First-principles data

formula & case & method & remark & Co 2p3/2 binding energy (referenced to the Fermi level, calibrated to one measured line) [eV] \\
\hline
clean Co(0001) surface & surface Co atom (bonded to 9 Co, and to 2 C of the adsorbate; 0.2 Å above the adsorbate-free surface's top heavy atom; one of 2 alike) beside intact adsorbed RuCp2, coverage 1.19 per nm² & RPBE ΔSCF on r2SCAN+rVV10 geometries & its lab check passed, but had no case like this; partly dissociated, with a bond stretched by over 18%; its calibration, in a metal, may not carry over; at best metastable, as a reacted form is lower; about the mean of a spin-split line & 778.15 \\